According to PET-OMat-S (machine-learned potential), BiIn3Pd2 (No. 42) has a bulk modulus K of 73 GPa.
At the HSE06 hybrid DFT level, BaLa2Co (R-3m) shows a bulk modulus K of 21 GPa.
At the r2SCAN meta-GGA level, titanium(III) oxide (No. 206) (using the Mn2O3 cell parameters) shows a bulk modulus K of 227 GPa. As measured, unstrained Ti2O3 (α-Al2O3 type, R-3c) has a bulk modulus of 206.1 GPa (300 K, isothermal, Hill average of single-crystal constants, ultrasonic pulse).
At the r2SCAN meta-GGA level, Rb2SeCl6 (No. 225) shows a bulk modulus K of 15 GPa.
At the r2SCAN meta-GGA level, L21 AlCo2Mn shows a bulk modulus K of 195 GPa.
At the DFT-LDA level, CAtN (No. 160) shows a bulk modulus K of 21 GPa.
At the PET-MAD-S 1.6 (machine-learned potential) level, HfPd2Cu (P4/mmm) shows a bulk modulus K of 137 GPa.
At the PET-OMat-S (machine-learned potential) level, In4AuNi (No. 123) shows a bulk modulus K of 60 GPa.
According to DFT (PBEsol), Al2MnGeO6 (No. 146) (using the MnAl2SnO6 cell parameters) has a bulk modulus K of 160 GPa.
At the r2SCAN meta-GGA level, fluorite-type MgF2 (Fm-3m) shows a bulk modulus K of 123 GPa. Measurements on MgF2 (rutile, P42/mnm) find a bulk modulus of 97.1 GPa (single crystal, 298 K, isothermal, high-pressure X-ray diffraction).
According to EAM (force field), Cu4Ti3Mg (No. 166) has a bulk modulus K of 108 GPa.
According to r2SCAN meta-GGA, Lu2C (No. 164) has a bulk modulus K of 75 GPa.